DFT results

SbBPAs [R3m], on the lattice of TlBPAs by PBE+D3 -> density of states at the Fermi level 0.431 states/eV per atom, mean Fermi velocity 5.610 10⁵ m/s
rock-salt CdTe [Fm-3m] by DFT (PBEsol) -> density of states at the Fermi level 0.496 states/eV per atom, mean Fermi velocity 5.605 10⁵ m/s
CaGa2 [P6/mmm] by DFT (PBE) -> density of states at the Fermi level 0.446 states/eV per atom, mean Fermi velocity 6.842 10⁵ m/s
rhombohedral NiCoSi<sub>4</sub> [R-3m], uniaxial strain ε = +1.5% along [11-20] by DFT (PBE) -> density of states at the Fermi level 0.201 states/eV per atom, energy relative to the unstrained cell 1.927 meV/atom, uniaxial stress, positive in tension 3.111 GPa
WTiCN [P-3m1] by DFT (PBEsol) -> density of states at the Fermi level 0.709 states/eV per atom
orthorhombic InTlAsBr [Fmmm], +1% equibiaxial strain in (100) by rVV10 -> density of states at the Fermi level 0.206 states/eV per atom
rhombohedral Al<sub>2</sub>PBi [R-3m], +1.2% equibiaxial strain in (0001) by DFT (PBE) -> density of states at the Fermi level 0.408 states/eV per atom, mean Fermi velocity 9.566 10⁵ m/s
Ti [Fm-3m] by WC -> density of states at the Fermi level 1.656 states/eV per atom, mean Fermi velocity 3.615 10⁵ m/s, elastic constant C12 112.2 GPa, elastic constant C44 61.85 GPa
trigonal Al<sub>2</sub>Zr<sub>4</sub>CO [P-3m1], in the Ti<sub>4</sub>Al<sub>2</sub>CO lattice by SCAN -> density of states at the Fermi level 0.471 states/eV per atom
Bi [Fm-3m] by RPBE -> density of states at the Fermi level 0.723 states/eV per atom, mean Fermi velocity 12.26 10⁵ m/s
cubic ZnInH<sub>3</sub> [Pm-3m] by DFT (LDA) -> density of states at the Fermi level 0.204 states/eV per atom
bcc Fe [Im-3m] by DFT (LDA) -> density of states at the Fermi level 1.024 states/eV per atom, mean Fermi velocity 4.268 10⁵ m/s, spin polarisation near the Fermi level 32.78 %, largest spin moment on one atom 1.918 μB; vs expt.: ordered moment = 2.18 μB (for Fe, spin moment, 3d plus 4s, neutron diffraction)
rhombohedral Ga<sub>2</sub>Se<sub>3</sub> [R-3c] by DFT (PBE) -> density of states at the Fermi level 0.015 states/eV per atom
monoclinic Zn<sub>5</sub>Ni<sub>4</sub>Pt [C2/m], uniaxial strain ε = +3% along [100] by revTPSS (remark: doubtful) -> density of states at the Fermi level 0.319 states/eV per atom
monoclinic NiTi<sub>2</sub>HfSi<sub>4</sub> [Pm] by DFT (PBEsol) -> density of states at the Fermi level 0.567 states/eV per atom
NiZnPb2 [P-3m1] by DFT (PBEsol) -> density of states at the Fermi level 0.392 states/eV per atom, shear modulus (Hill average) 28.02 GPa, Young's modulus (Hill average) 74.04 GPa, elastic constant C11 98.76 GPa, elastic constant C12 50.77 GPa, elastic constant C13 50.77 GPa